Simulation summary

vacancy on an O site in a stack of amorphous HfO$_2$ with TiN(001) electrodes on both sides, 2.2 Å from the electrode's outer plane at interface 2, at a site bonded to 3 Hf + 1 Ti, 8.6×10¹³ per cm² / LAK (remark: one site in one model; the defect moves or rebonds away from this site; not checked against measurements) / ΔE$_f$ at the gate-electrode Fermi level, O$_2$ molecules as reference 5.42 eV / scavenging energy for moving this site's O to an interstitial site inside the electrode (negative = favourable) 7.33 eV / O scavenging energy, site to pre-existing electrode N vacancy (negative if favorable) 0.91 eV / reaction energy for moving this site's oxygen atom to the nearer interface (negative = exothermic) 0.48 eV